DFT results

- AlMe2(OiPr) adsorbed on hydroxylated bixbyite In2O3(111), with 3.4 bridging OH per nm², associative (non-dissociative) adsorption at 0.56 nm⁻²: r2SCAN+rVV10 shortest bond from adsorbate O to surface In 2.23 Å, shortest bond from adsorbate Al to surface O 1.82 Å, shortest hydrogen bond (O-H···O, from the surface's H to the acceptor) 2.13 Å, largest change in Al-O bond length on adsorption 0.137 Å, largest change in Al-C bond length on adsorption 0.038 Å, largest change in C-O bond length on adsorption 0.019 Å